Q: What does PBE give for the (100) surface of AuCu2Sn in Ama2 (4.4 Å film)?
A: The surface energy is 0.77 J/m².